Within HSE06, a complex of a substitutional vanadium impurity at the Si site and a vacant C site in 4H-silicon carbide (on the hexagonal site of C and the hexagonal site of Si, net spin 1 μB at charge +2 and 2 μB at charge +1, in a metastable form at charge +2) (remark: such energies were too low in their lab check) is found to have a vertical emission energy for radiative electron capture at charge state +2 of 2.63 eV and a vertical absorption energy for exciting a valence band electron to the defect at charge +2 of 0.51 eV.
The point defect Ta_Al in aluminum nitride (net spin 0 μB at charge +2 and 1 μB at charge +1) was studied in HISS (remark: such values missed their lab check), where its vertical emission energy for radiative electron capture at charge state +2 equals 1.99 eV, its vertical optical transition energy for electron ionization at q = +1 equals 3.80 eV, its vertical emission energy for radiative capture of a hole by the defect in charge state +1 equals 2.81 eV and its vertical absorption energy for exciting a valence band electron to the defect at charge +2 equals 4.63 eV.
Within HSE06, N on O's site in hexagonal La2O3 (P-3m1) (net spin 0 μB at charge +7 and 1 μB at charge +6, in a metastable form at charge +6) (remark: it has rearranged away from the named sites; one charge is never the lowest (negative U); an unsure charge correction; the host also self-traps holes; such energies were too low in their lab check) is found to have a vertical emission energy for radiative capture of a hole by the defect in charge state +6 of 2.54 eV and a vertical absorption energy for exciting a valence band electron to the defect at charge +7 of 4.86 eV.
The point defect C_Al in α-aluminium oxide (No. 167) (net spin 1 μB at charge +2 and 0 μB at charge +1) was studied in r2SCAN (remark: such energies were too low in their lab check), where its vertical emission energy for radiative electron capture at charge state +2 equals 6.09 eV and its vertical absorption energy for exciting a valence band electron to the defect at charge +2 equals 1.06 eV.
Hf on Ga's site next to a vacancy of Ga in beta-Ga2O3 (C2/m) (on the Ga site with 4 O neighbours at a mean 1.84 Å and the Ga site with 4 O neighbours at a mean 1.84 Å, net spin 1 μB at charge -1 and 0 μB at charge -2, in a metastable form at charge -1) was studied in HSE06 (remark: it has rearranged away from the named sites; one charge is never the lowest (negative U); the host also self-traps holes; such energies were too low in their lab check), where its vertical emission energy for radiative capture of a hole by the defect in charge state -2 equals 0.40 eV and its vertical absorption energy for exciting a valence band electron to the defect at charge -1 equals 2.84 eV.
Within DD-r2SCAN, Tc on Si's site in beta-Si3N4 (P63/m) (net spin 3 μB at charge -4 and 2 μB at charge -5) (remark: one charge is never the lowest (negative U); an unsure charge correction; such values missed their lab check) is found to have a vertical emission energy for radiative electron capture at charge state -4 of 1.04 eV, a vertical optical transition energy for electron ionization at q = -5 of 2.29 eV, a vertical emission energy for radiative capture of a hole by the defect in charge state -5 of 4.66 eV and a vertical absorption energy for exciting a valence band electron to the defect at charge -4 of 5.92 eV.
The point defect Tc_Zr in m-zirconium oxide (net spin 2 μB at charge +1 and 3 μB at charge 0) was studied in r2SCAN (remark: such energies were too low in their lab check), where its vertical emission energy for radiative electron capture at charge state +1 equals 1.28 eV and its vertical optical transition energy for electron ionization at q = 0 equals 3.84 eV.
Within HSE06, the point defect Co_Ti in rutile titania (net spin 4 μB at charge -1 and 3 μB at charge -2) (remark: the spin is unsure; depends on the cell's size; such energies were too low in their lab check) is found to have a vertical emission energy for radiative electron capture at charge state -1 of 1.30 eV and a vertical optical transition energy for electron ionization at q = -2 of 2.91 eV.
The Si_Ga–Hᵢ complex in gallium(III) nitride (net spin 1 μB at charge +1 and 0 μB at charge 0) was studied in r2SCAN (remark: one charge is never the lowest (negative U); the pair isn't bound at some charges; such energies were too low in their lab check), where its vertical emission energy for radiative electron capture at charge state +1 equals 0.42 eV and its vertical absorption energy for exciting a valence band electron to the defect at charge +1 equals 1.95 eV.
Within r2SCAN, the point defect Sb_Y in bixbyite yttrium(III) oxide (on the Y site with 6 O neighbours at a mean 2.28 Å, net spin 1 μB at charge -1 and 0 μB at charge -2) (remark: one charge is never the lowest (negative U); the host also self-traps holes; such energies were too low in their lab check) is found to have a vertical emission energy for radiative capture of a hole by the defect in charge state -2 of 2.50 eV and a vertical absorption energy for exciting a valence band electron to the defect at charge -1 of 4.63 eV.
The F_O–Va_O complex in low quartz (silicon dioxide) (net spin 1 μB at charge 0 and 0 μB at charge -1, in a metastable form at charge 0) was studied in HISS (remark: it has rearranged away from the named sites; such values missed their lab check), where its vertical emission energy for radiative electron capture at charge state 0 equals 0.30 eV, its vertical optical transition energy for electron ionization at q = -1 equals 6.56 eV, its vertical emission energy for radiative capture of a hole by the defect in charge state -1 equals 2.41 eV and its vertical absorption energy for exciting a valence band electron to the defect at charge 0 equals 8.68 eV.
The As_Si–Clᵢ complex in silicon (net spin 1 μB at charge +1 and 0 μB at charge 0, in a metastable form at charge +1) was studied in HSE06 (remark: it has rearranged away from the named sites; one charge is never the lowest (negative U); such energies were too low in their lab check), where its vertical emission energy for radiative electron capture at charge state +1 equals 0.66 eV and its vertical absorption energy for exciting a valence band electron to the defect at charge +1 equals 0.48 eV.
Within HISS, the La_Zr–Va_O complex in ordered Hf₀.₅Zr₀.₅O₂ (No. 7) (on the O site with 1 Hf + 2 Zr neighbours at a mean 2.11 Å, net spin 1 μB at charge -2 and 0 μB at charge -3) (remark: one charge is never the lowest (negative U); the host also self-traps holes; such values missed their lab check) is found to have a vertical emission energy for radiative capture of a hole by the defect in charge state -3 of 5.10 eV.
Within HISS, the point defect Va_P in gallium(III) phosphide (net spin 1 μB at charge +2 and 0 μB at charge +1) (remark: one charge is never the lowest (negative U); such values missed their lab check) is found to have a vertical emission energy for radiative electron capture at charge state +2 of 1.59 eV and a vertical absorption energy for exciting a valence band electron to the defect at charge +2 of 0.95 eV.
Within DD-r2SCAN, C on B's site in h-BN (P63/mmc) (net spin 0 μB at charge +1 and 1 μB at charge 0) (remark: such values missed their lab check) is found to have a vertical emission energy for radiative electron capture at charge state +1 of 2.07 eV, a vertical optical transition energy for electron ionization at q = 0 of 3.35 eV, a vertical emission energy for radiative capture of a hole by the defect in charge state 0 of 3.39 eV and a vertical absorption energy for exciting a valence band electron to the defect at charge +1 of 4.67 eV.
The point defect Va_Te in zinc telluride (net spin 0 μB at charge +2 and 1 μB at charge +1) was studied in HSE06 (remark: one charge is never the lowest (negative U); such energies were too low in their lab check), where its vertical emission energy for radiative electron capture at charge state +2 equals 0.09 eV, its vertical optical transition energy for electron ionization at q = +1 equals 1.66 eV, its vertical emission energy for radiative capture of a hole by the defect in charge state +1 equals 0.59 eV and its vertical absorption energy for exciting a valence band electron to the defect at charge +2 equals 2.16 eV.
The Sc_Hf–Cuᵢ complex in m-hafnium dioxide (net spin 1 μB at charge +1 and 0 μB at charge 0) was studied in r2SCAN (remark: such energies were too low in their lab check), where its vertical emission energy for radiative electron capture at charge state +1 equals 1.25 eV and its vertical optical transition energy for electron ionization at q = 0 equals 4.02 eV.
Within DD-r2SCAN, the point defect Cu_Mg in magnesia (net spin 1 μB at charge 0 and 0 μB at charge -1) (remark: such values missed their lab check) is found to have a vertical emission energy for radiative electron capture at charge state 0 of 1.88 eV, a vertical optical transition energy for electron ionization at q = -1 of 4.87 eV, a vertical emission energy for radiative capture of a hole by the defect in charge state -1 of 3.76 eV and a vertical absorption energy for exciting a valence band electron to the defect at charge 0 of 6.74 eV.
The Hf_In–W_In complex in IGZO (No. 10) (with its cations ordered, on the In site with 6 O neighbours at a mean 2.19 Å and the In site with 6 O neighbours at a mean 2.19 Å, net spin 1 μB at charge +3 and 2 μB at charge +2, in a metastable form at charge +2) was studied in DD-r2SCAN (remark: the pair isn't bound at some charges; such values missed their lab check), where its vertical emission energy for radiative electron capture at charge state +3 equals 0.06 eV, its vertical optical transition energy for electron ionization at q = +2 equals 2.17 eV, its vertical emission energy for radiative capture of a hole by the defect in charge state +2 equals 1.91 eV and its vertical absorption energy for exciting a valence band electron to the defect at charge +3 equals 4.02 eV.
Within HISS, the S_As–Va_Ga complex in gallium(III) arsenide (net spin 1 μB at charge -1 and 0 μB at charge -2) (remark: such values missed their lab check) is found to have a vertical emission energy for radiative electron capture at charge state -1 of 0.64 eV, a vertical optical transition energy for electron ionization at q = -2 of 1.25 eV, a vertical emission energy for radiative capture of a hole by the defect in charge state -2 of 0.46 eV and a vertical absorption energy for exciting a valence band electron to the defect at charge -1 of 1.08 eV.